Computed values

Task: estimate the SCAN+rVV10 result for yttrium on the titanium site (Y_Ti) in CoTiSi (P31m) (1 in 9).
Answer: electronic density of states near the Fermi level (within about 0.4 eV) 0.622 states/eV per atom